With Stillinger-Weber (force field), we obtain for ordered ZnSe₀.₅Te₀.₅ (space group P3m1) an elastic stiffness c44 of 28.30 GPa. With DFT-PBE, we obtain for Cd₂AlCr₃S₈ (space group R-3m) (remark: doubtful) an orientationally averaged effective hole mass (harmonic average) of 2.095 mₑ.